Simulation summary

DFT (PBEsol) gives La2SnTe (R-3m) a density ρ of 6.473 g/cc, a nearest-neighbor distance averaged over all atoms of 3.212 Å, an a of 4.563 Å, a lattice constant c of 22.37 Å and an average Sn-site bond length (6 nearest neighbors) of 3.197 Å. DFT (PBEsol) predicts that YLu3Sb2Te2 (Cm) has a density of electronic states g(E) within roughly 0.2 eV on either side of the Fermi level of 0.399 states/eV per atom. SevenNet-0+D3(BJ) (machine-learned potential) predicts that Ga2TaNbO8 (P2) has a bulk elastic modulus of 190 GPa. DFT (r2SCAN) gives TiPtSi (P-62m) a V/N of 14.8 A^3/atom. DFT (PBEsol) predicts that NbW3 (Immm) (under 6 GPa pressure) (remark: without LO-TO splitting) has a highest phonon wavenumber at q = 0 (without LO–TO splitting) of 272 cm-1. rSCAN gives Au2AgZn (Fm-3m) (under 16 GPa pressure) a V/N of 15.1 A^3/atom. DFT (r2SCAN) predicts that Zr5RuAl4 (P4/mmm) has a density of electronic states g(E) within roughly 0.2 eV on either side of the Fermi level of 0.679 states/eV per atom. sX-LDA gives InGaBP3 (P6_3mc) (-1% (0001) biaxial strain) a calculated lowest direct bandgap of 0.283 eV. MACE-MPA-0 (machine-learned potential) gives FeAuF6 (R-3) (remark: without LO-TO splitting) a highest phonon wavenumber at q = 0 (without LO–TO splitting) of 573 cm-1. DFT (r2SCAN) gives LaAgTe (P4/nmm) (+1.5% strain along [100], no Poisson relaxation) (remark: without LO-TO splitting) a highest phonon wavenumber at q = 0 (without LO–TO splitting) of 134 cm-1. DFT (PBEsol) gives wurtzite AlN (P6_3mc) an elastic stiffness coefficient c44 of 111.7 GPa, a Poisson's ratio from the Hill-averaged bulk and shear moduli of 0.253, a polycrystalline longitudinal elastic wave velocity v_l of 10.54 km/s, a polycrystalline shear wave velocity of 6.067 km/s and a Debye temperature Θ_D from the average sound velocity of 917.1 K. Experiment gives it a C44 of 118 GPa, a Poisson's ratio of 0.25 (hexagonal, ceramic), a longitudinal speed of sound of 11 km/s, a transverse speed of sound of 6333 m/s (wurtzite) and a Debye temperature of 903 K (hexagonal, from elastic constants, from single-crystal elastic constants). DFT (r2SCAN) predicts that ScNi4Au (F-43m) has a wavenumber of the lowest-lying optical phonon at the Brillouin zone centre (negative if imaginary) of 117.6 cm-1.